{"compound": "triclinic Ti3Zr3N", "space_group": "No. 1", "system": "at 3 GPa", "method": "DFT-r2SCAN", "average volume per atom [Å³/atom]": 17.7}
{"compound": "trigonal NiCo2Zr3Si3", "space_group": "No. 156", "method": "DFT-PBEsol", "density of states within about 0.2 eV of the Fermi energy [states/eV per atom]": 0.406}
{"compound": "YTeCl", "system": "2D slab", "method": "DFT (LDA)", "remark": "doubtful", "VBM depth below vacuum [eV]": 6.06}
{"compound": "orthorhombic AgNCO", "space_group": "No. 63", "system": "at 2 GPa", "method": "HSE06+D3", "remark": "doubtful: it relaxed to a cell whose proportions differ from the given one's by over 8%", "average volume per atom [Å³/atom]": 14.3}
{"compound": "monoclinic CuSiS2Se", "space_group": "No. 12", "system": "+3.6% biaxial strain in the (001) plane", "method": "DFT (LDA)", "density of states within about 0.2 eV of the Fermi energy [states/eV per atom]": 0.625}
{"compound": "triclinic NbMnCdZnO6", "space_group": "No. 1", "system": "spins ferromagnetic", "method": "r2SCAN+rVV10", "magnetic moment per atom [μ_B/atom]": 0.40}
{"compound": "monoclinic GaIn3Se3S", "space_group": "No. 8", "system": "-1% biaxial strain in the (100) plane", "method": "HSE06+D3", "calculated minimum direct band gap [eV]": 1.691, "E_strain [meV atom⁻¹]": 1.794, "mean biaxial stress (tension positive) [GPa]": -0.989}
{"compound": "ScAgOSe", "space_group": "P4/nmm", "method": "HLE17", "remark": "doubtful", "electron band mass [m₀]": 2.86}